Crystal, Space group, Theory, Remark, ΔE_mix vs. P213 HfSb and P213 TaSb [meV per atom]
Hf3TaSb4, R3, DFT (PBEsol), doubtful, -3.965